DFT (r2SCAN) gives Ca<sub>2</sub>Pd<sub>5</sub>Zn<sub>5</sub> intermetallic (Pmmm) a reflectivity at 450 nm of 53 %, a reflectivity at 550 nm of 61 %, a reflectivity at 633 nm of 67 % and a reflectivity at 650 nm of 68 %.